Within ωB97X-D3(BJ), the gas-phase insertion Pt(CH3)3Cp + SiF2 → Pt(SiF2CH3)(CH3)2Cp is found to have a Hirshfeld partial charge on Pt in the reaction product of 0.40 e and a Hirshfeld partial charge on Si in the reaction product of 0.36 e.